Within rev-vdW-DF2, the surface reaction cyclo[C(CHC)CH(O)CHCCH](a) → CHCCHCH(O)CCHC(a) on the Rh(100) facet is found to have a dTS(C–C) of the breaking bond of 1.93 angstrom, an abs(ν_imag) at the TS, rigid slab of 517 cm^-1, a transition-state net Bader charge of the adsorbate of -1.15 e and a ZPE correction to Ea,fwd of -0.05 eV.